## copper nickel titanium oxide Cu2NiTi3O8 (P4_332), (100) slab, on: cation, u: Ti 6
r2SCAN+U with 6 eV on Ti results
CO adsorption energy (ΔE_ads) at a cationic metal or metalloid center: -0.91 eV

## (11-1)-oriented vanadium sesquioxide surface (C2/c), on: cation
r2SCAN+U results
CO adsorption energy (ΔE_ads) at a cationic metal or metalloid center: -0.92 eV
H2O adsorption energy (ΔE_ads) at a cationic metal or metalloid center: -1.19 eV
E_ads(CO) − E_ads(H2O) on a metal or metalloid ion: 0.28 eV